Computed values

Calculations on trigonal Mo₃WTaP₅ in P3m1 ((101̄0) in-plane biaxial strain of -2.4%) with DFT-PBEsol yield a DOS within ~0.2 eV of EF of 0.400 states/eV per atom, a total energy per atom referenced to zero strain of 25.91 meV per atom and an avg. in-plane stress (+ = tension) of -11.91 GPa.
With rVV10, we obtain for orthorhombic AlGaNP in Pmm2 ((010) in-plane biaxial strain of +1%) (remark: doubtful) a DOS within ~0.2 eV of EF of 0.032 states/eV per atom.
With DFT-PBE, we obtain for tetragonal Au₂LiP₂ in I4/mmm a DOS within ~0.2 eV of EF of 0.225 states/eV per atom.
With WC, we obtain for cubic InAg in Pm3̄m (in the AgCd lattice) a DOS within ~0.2 eV of EF of 0.375 states/eV per atom and an average electron speed at the Fermi level of 11.78 10⁵ m/s.